Calculated properties

## N-terminated ε-TaN(10-11) with one Ta atom 0.9 Å below the surface replaced by Al
rev-vdW-DF2 results
remark: this method missed its lab check on pure metals
substitution energy E_sub (Al on the Ta site, elemental solid reference states): 0.81 eV
energy of segregation from the corresponding site 3.3 Å deep to this site (negative if favorable): -0.82 eV

## InP (F-43m), ordered alloy with Ge on 1 of 8 In sites, neutral In7GeP8 cell of symmetry F-43m, in shear on (111) along [11-2], other stresses relaxed
r²SCAN results
shear component of the Cauchy stress at an imposed shear strain of 42%: 3.84 GPa